Calculated properties

1. Sc5NO5 (C2/m), neutral O vacancy (site 3 of 3), 33-atom cell: vdW-DF3-opt1 N(E) within ~0.4 eV of EF 0.267 states/eV per atom
2. Sc4Ge2Sb (I-42d), substitutional silicon impurity at the germanium site, 1 out of 8: DFT (LDA) N(E) within ~0.4 eV of EF 0.757 states/eV per atom
3. La4Zn2In (R-3m), neutral lanthanum on the zinc site, simulation box of 28 atoms: DFT (r2SCAN) N(E) within ~0.4 eV of EF 0.983 states/eV per atom
4. ScZnVO4 (Imma), neutral scandium-site vacancy, simulation box of 28 atoms: DFT-PBEsol N(E) within ~0.4 eV of EF 0.332 states/eV per atom, spin polarization around the Fermi energy 88.45 %, net spin magnetization integrated over the cell 4.99 Bohr magnetons
5. CoPdP (P4/nmm), substitutional rhodium impurity at the cobalt site, 1 out of 8: r2SCAN+rVV10 N(E) within ~0.4 eV of EF 0.270 states/eV per atom
6. CaIrAl4Si2 (P4/mmm), substitutional magnesium impurity at the calcium site, 1 out of 4: HSE12s+SOC N(E) within ~0.4 eV of EF 0.174 states/eV per atom
7. Mg2MnIr5B2 (P4/mbm): hybrid DFT (HSE06) (remark: not the ground state) N(E) within ~0.4 eV of EF 0.252 states/eV per atom, spin polarization around the Fermi energy 8.39 %, largest atomic spin magnetic moment 3.921 Bohr magnetons
8. La6PtSe5 (C2/m), neutral oxygen in an interstitial position, simulation box of 36 atoms: DFT (r2SCAN) N(E) within ~0.4 eV of EF 0.570 states/eV per atom